Calculated properties

According to r²SCAN on r²SCAN+rVV10 geometries, an O atom (bonded to H and C, and to Mo of the surface) of intact adsorbed MeOH on clean Mo(110) (coverage 0.89 per nm²) (remark: at best metastable, as a reacted form is lower) has a Q_Bader of O (ground state) of -1.25 e, a Bader charge on core-ionised O, counting the hole's positive charge of -0.95 e and a gain in QTAIM electron population of the adsorbate due to the core hole (exaggerates the charge transfer) of 0.51. At the scalar-relativistic MP2 level, an isolated pair of neutral H and W atoms (lowest electronic state found, head-on collision, by centre-of-mass energy) (remark: not checked against measurements; lacks spin-orbit coupling, which matters here) shows a r_min at 1 eV of 1.196 Å, a r_min at 3 eV of 1.118 Å, a r_min at 10 eV of 0.960 Å, a r_min at 30 eV of 0.763 Å and a r_min at 100 eV of 0.543 Å. At the r2SCAN level, an In atom (bonded to 5 O; 3.93 Å from the defect) at an O vacancy holding one H (charge -1; as H on metal; the missing O was bonded to 1 In, 1 Ga and 2 Zn; nearest metals Ga at 1.7 Å, Zn at 2.1 Å, In at 2.5 Å, Zn at 2.9 Å and Zn at 3.5 Å) in amorphous In-Ga-Zn-O (In:Ga:Zn = 4:2:3) (remark: not checked against measurements; a learned potential made the glass; it may ionize in a larger cell; metals trap two of the electrons, and in HSE06 such forms are almost never as stable as charge +1; without the cell's charged background, about 0.2 eV higher per unit of positive charge; with the core hole its sign may differ) shows an In 1s BE shift (initial state only) vs. mean In BE of the defect-free film of 0.36 eV and an initial-state ΔBE(In 1s) vs. the same atom without the defect of 0.19 eV. According to RPBE-D3(0) on r²SCAN+rVV10 geometries, one H2 molecule on free-standing monolayer 1H-MoS2 with one S vacancy in the upper face (remark: r2SCAN+rVV10 missed its lab check on the few such cases measured; one such state, which may not be the lowest) has an energy relative to the free gas (dissociated and chemisorbed) of -0.165 eV. At the r²SCAN+rVV10 level, the reaction [C2H6N]* + Mo(C6H6)2 → [C2H6N]Mo(C6H6)* + C6H6 at a full inhibitor layer of bis(dimethylamino)dimethylsilane (bound by SiMe2(NMe2)2 → SiC4H12N* + C2H6N*; 1.1 per nm²), less one molecule per cell, on bare TiN(100) surface (1.78 nm² cell) (remark: not checked against measurements; from a constrained structure, not a true saddle; its electronic state is in doubt) shows a ΔE‡ (from the adsorbed state) of 2.43 eV. According to HSE06, the In_Si–Zn_Si complex in diamond cubic Si (charge 0, spin 1/2, about Cs symmetry, nucleus: Si with 4 Si at 2.35 to 2.36 Å, 3.78 Å from the atom with the most spin, mean of 2 alike) (remark: the cell is far too small for this state; the isotropic part lacks core polarization) has a ²⁹Si isotropic hyperfine coupling constant of -2.90 MHz and a ²⁹Si anisotropic hyperfine parameter b (with A∥ = a + 2b) of -2.14 MHz. At the HSE06 level, amorphous In-Ga-Zn oxide (In:Ga:Zn = 1:1:4) (remark: a learned potential made the glass; this method's gaps are too narrow, to judge by measurements; larger cells give narrower gaps) shows a calculated band gap counting localized tail states as band states of 2.37 eV. According to HSE06 ΔSCF, an In atom (bonded to 5 O at 2.04 to 2.47 Å and 1 F at 2.19 Å; bonded to the added F; at the interface) at an O vacancy with added 2 F (charge 0; 2.0 Å into the amorphous InGaZnO4 from the interface) in a stack of amorphous SiO2 on an amorphous InGaZnO4 substrate (structural model 2) (remark: atoms' shifts narrowly missed their lab check; one small model of the interface) has an In 3d binding energy shift relative to the average inside the defect-free amorphous InGaZnO4 of 0.35 eV. According to rev-vdW-DF2, the reaction dmap* → CH3N(CH3)CH2C(CH3)O* + H* on Ni/Si-terminated NiSi(010) (axes b < a < c) (dmap: 1-dimethylamino-2-propoxide) (remark: the barrier may be too low, as DFT didn't follow the whole path) has a r(C···H) of the scissile bond in the transition structure of 1.68 Å, an imaginary frequency of the transition state (magnitude, rigid slab) of 530 cm⁻¹, a net Bader charge of the adsorbate at the transition state of -1.05 e and a ZPE(TS) − ZPE(reactant state) of -0.18 eV. At the PBEsol level, polar orthorhombic (Pca21) HfO2 with Y on 6.25% of the cation sites and Ta on 6.25% of the cation sites ((001) film at 0% biaxial strain, one quasi-random Hf28Y2Ta2O64 cell, single domain, axis 1 the long one and 3 along the polarization as counted from fluorite) (remark: not checked against measurements) shows an elastic stiffness coefficient c11 (Voigt notation) of 379 GPa, an elastic stiffness coefficient c22 (Voigt notation) of 391 GPa, an elastic stiffness coefficient c33 (Voigt notation) of 380 GPa, an elastic stiffness coefficient c23 (Voigt notation) of 130 GPa, an elastic stiffness coefficient c13 (Voigt notation) of 117 GPa and an elastic stiffness coefficient c12 (Voigt notation) of 149 GPa. At the rev-vdW-DF2//r²SCAN+rVV10 level, WOCl4 on hydroxylated α-Al2O3(0001) with 15.3 bridging OH per nm² (coverage 0.73 per nm², intact) (remark: not checked against measurements; a bond of the surface opens) shows an adsorption energy E_ads (negative = exothermic) of -0.98 eV. According to RPBE//r²SCAN+rVV10, the etch reaction LaF3(s) + Hacac(g) → LaF2(acac)(g) + HF(g) of periodic bulk crystal of LaF3 [P-3c1] (remark: only r2SCAN+rVV10 has a lab check's verdict) has a ΔE_rxn per atom removed (overall reaction) of 2.15 eV. At the RPBE//rev-vdW-DF2 level, the surface reaction CHCC_ads → CH_ads + C2_ads over W(110) shows a forward barrier Ea,fwd, referenced to the adsorbed reactant of 0.34 eV. At the rev-vdW-DF2 level, AlH(CH3)2F* + IrF5* → Al(CH3)2F* + IrHF5* on IrAl(110) (Al/Ir termination) (remark: this method missed its lab check; a bond is so stretched that an adsorbate may be little more than its pieces; only an estimate, as no saddle converged; the top lies below the separated reactants or products) shows an activation barrier from reactants adsorbed at infinite separation of 0.76 eV. According to ωB97M-V//ωB97X-D3(BJ), the reactant complex of the gas-phase reaction Si(CH3)3(NHSi(CH3)3) + HOSiH2OSiH2OH → Si(CH3)3(OSiH2OSiH2OH) + Si(CH3)3(NH2) (singlet; path: proton relay through the neighboring OH; second reactant: a molecular model of a pair of neighbouring silanols; surface modeled: silica) (remark: not checked against measurements) has a 298 K enthalpy referenced to the isolated reactants of -45.3 kJ mol⁻¹. At the HSE06+rVV10 on r²SCAN+rVV10 geometries level, single Ru atom on a pristine 2D InSe sheet, one monolayer thick and freestanding (remark: the same calculation in r2SCAN+rVV10 missed its lab check; may not be converged) shows an ETS − E_free atom for penetration through the sheet of -1.44 eV.